Computed values

Ga6ZnHf (P4/mmm, tetragonal), neutral Hf vacancy, 32-atom cell; DFT (PBEsol); mean outward shift of the defect site's first shell of neighbours -0.097 Å; largest shift of a host atom 0.150 Å
BiAg2Pd5 (C2/m, monoclinic), neutral Bi-on-Ag antisite defect, 32-atom cell; r2SCAN meta-GGA; mean outward shift of the defect site's first shell of neighbours 0.033 Å; largest shift of a host atom 0.108 Å